First-principles data

| Formula | Symmetry | System | Functional | Result |
|---|---|---|---|---|
| Cs1 La1 S2 | R-3m | biaxial ε∥ = +0.8%, (11-20) plane | DFT (PBEsol) | strain energy 0.924 meV atom⁻¹; average in-plane stress (σxx + σyy)/2 (tensile > 0) 0.625 GPa |
| Zr3Pt4Sb4 | I-42m | - | DFT (r2SCAN) | cell length a 6.382 Å; unit-cell edge length c 12.54 Å; density 10.02 g/cm3; avg. NN distance rNN 2.714 Å |